DFT results

* Ni3In2Si3O12 in Pnma: r2SCAN net magnetization 0.00 μB/atom
* Ba6PdCu in P-31c: r2SCAN net magnetization 0.00 μB/atom
* Ge5TeSe4 in C2/m: HSEsol net magnetization 0.00 μB/atom
* Sn5O6 in Cc: r2SCAN net magnetization 0.00 μB/atom
* HgYKTe$_3$ in Cmcm, no. 63: r2SCAN+rVV10 net magnetization 0.00 μB/atom
* Pb5Hf4ZrO15 in R3c: r2SCAN net magnetization 0.00 μB/atom
* Al$_3$In$_4$LiAs$_6$Te$_2$ in P$\bar{4}$, no. 81: r2SCAN+rVV10 net magnetization 0.00 μB/atom
* Ir$_2$Zr$_3$C$_2$ in R$\bar{3}$m, no. 166: r2SCAN net magnetization 0.00 μB/atom
* SrBaGeO$_4$ in Pnma, no. 62: r2SCAN net magnetization 0.00 μB/atom
* Ga$_{18}$La$_{12}$Cs$_5$Ge$_{10}$ in Pmm2, no. 25: r2SCAN+rVV10 (remark: the magnetic order is undecided) net magnetization 0.01 μB/atom
* LaP$_3$N$_6$ in Pa$\bar{3}$, no. 205: r2SCAN net magnetization 0.00 μB/atom
* orthorhombic lithium gallium diselenide: r2SCAN+rVV10 net magnetization 0.00 μB/atom
* mercury(II) metavanadate (HgV$_2$O$_6$) in P$\bar{1}$, no. 2: r2SCAN+rVV10 net magnetization 0.00 μB/atom
* Mn4ScN5 in P3m1: r2SCAN net magnetization 0.00 μB/atom
* W$_3$CsTe$_3$ in P6$_3$/m, no. 176: r2SCAN+rVV10 net magnetization 0.00 μB/atom
* Cd$_3$As$_2$O$_6$ in C2/m, no. 12: r2SCANh net magnetization 0.00 μB/atom
* MoPdO$_4$ in C2/c, no. 15: r2SCAN+U net magnetization 0.00 μB/atom
* CaSrI$_4$ in P2/c, no. 13: r2SCAN+rVV10 net magnetization 0.00 μB/atom
* TiHf$_8$ScN$_{12}$ in C2/m, no. 12: r2SCAN net magnetization 0.00 μB/atom
* Ta$_2$Ti$_2$NaN$_5$ in C2/m, no. 12: r2SCAN net magnetization 0.00 μB/atom
* Au$_3$Ba$_{10}$I$_{17}$ in P2$_1$/m, no. 11: r2SCAN+rVV10 net magnetization 0.00 μB/atom
* Ba2Pt in R-3m: rev-vdW-DF2 net magnetization 0.00 μB/atom
* AlIn$_4$SbAs$_4$ in I$\bar{4}$, no. 82: HSE06 net magnetization 0.00 μB/atom
* Bi$_8$Ag$_7$CsF$_{32}$ in Cm, no. 8: r2SCAN0 net magnetization 0.00 μB/atom
* W$_2$HfCaN$_6$ in C2/c, no. 15: HSE06 net magnetization 0.00 μB/atom
* Hf3Pb2CN in P21/m: r2SCAN net magnetization 0.00 μB/atom
* LaCa$_2$SbO$_6$ in P2$_1$/c, no. 14: r2SCANh net magnetization 0.00 μB/atom
* YNi4In in Cmmm: r2SCAN net magnetization 0.00 μB/atom
* Nb$_2$TaO$_6$ in Pbcn, no. 60: r2SCAN (remark: the magnetic order is undecided) net magnetization 0.14 μB/atom
* IrPt$_7$O$_{15}$F in P3$_1$, no. 144: B3LYP net magnetization 0.00 μB/atom
* CaNdNiTaO6 in Pc: PBE0 (remark: 4f moments left out) net magnetization 0.00 μB/atom
* Pd$_{11}$Se$_{10}$ in P4/mmm, no. 123: PBEsol net magnetization 0.00 μB/atom